Computed values

With r2SCAN, we obtain for an O atom (bonded to 2 In and 1 Zn; 3.04 Å from the defect) at interstitial H (charge -1; as H on metal; nearest metals Zn at 1.7 Å, In at 1.9 Å, Zn at 3.0 Å, Ga at 3.3 Å and Ga at 3.5 Å) in amorphous InGaZnO4 of low density (5.53 g/cm³) (remark: not checked against measurements; a learned potential made the glass; usually not the lowest form at this charge; without the cell's charged background, about 0.2 eV higher per unit of positive charge; with the core hole its sign may differ) an initial-state O 1s core-level shift (CLS) from the mean O binding energy in the defect-free film of -0.07 eV and an O 1s binding energy shift in the initial-state approximation, relative to the same atom without the defect of -0.15 eV.